First-principles data

When tetragonal B1 Cd2 La1 Ru2 [P4/mmm, No. 123] (+1.5% biaxial strain in the (001) plane) is calculated with optB88-vdW, the N(E) within ~0.2 eV of EF is 0.675 states/eV per atom, the elastic strain energy is 5.272 meV per atom and the average in-plane stress (tensile positive) is 3.066 GPa.

When hexagonal Ca1 Pt5 [P6/mmm, No. 191] is calculated with PBE, the N(E) within ~0.2 eV of EF is 0.612 states/eV per atom.

We ran PBE on rhombohedral Ag2 Ba1 Pb1 [R-3m, No. 166] and found that its N(E) within ~0.2 eV of EF is 0.321 states/eV per atom and its mean Fermi velocity ⟨vF⟩ is 6.685 10⁵ m/s.

We ran PBE on niobium (Nb) and found that its N(E) within ~0.2 eV of EF is 1.536 states/eV per atom, its mean Fermi velocity ⟨vF⟩ is 5.531 10⁵ m/s, its arithmetic mean of the Voigt and Reuss shear moduli is 26.40 GPa, its E_Hill is 75.32 GPa, its elastic tensor component C11 is 243.1 GPa and its elastic tensor component C12 is 134.2 GPa. When it is measured, the shear modulus is 37.2 GPa (293 K), the Young's modulus is 105 GPa (bcc), the C11 is 246 GPa (single crystal, 298 K, adiabatic) and the C12 is 134 GPa (cubic, single crystal, 298 K).